First-principles data

| compound | symmetry | system | theory | remark | result | expt. |
|---|---|---|---|---|---|---|
| As2 In3 Sb1 | I-4m2 | - | SCAN | doubtful: it includes the strain energy of another functional's geometry | formation energy per atom -0.26 eV/atom | - |
| In1 N1 | F-43m | (110) surface plane, d_slab = 8.9 Å | r2SCAN | - | electron affinity χ 4.72 eV | In1 N1 (P63mc): electron affinity 5.8 eV |